Calculated properties

r²SCAN+rVV10 predicts that dicarbonyl(cyclopentadienyl)cobalt adsorbed on a full inhibitor layer of (dimethylamino)trimethylsilane (bound by SiMe3(NMe2) → SiC5H14N* + ½ H2; 2.0 per nm²) on bare Co(0001) (1.47 nm² cell) has a shortest distance from the molecule's C to the surface's Co of 1.92 angstrom, a z(Co, precursor) − z(top heavy atom, undisturbed layer) of -3.1 angstrom and a net charge of the adsorbed molecule by Bader charge analysis of -1.39 e.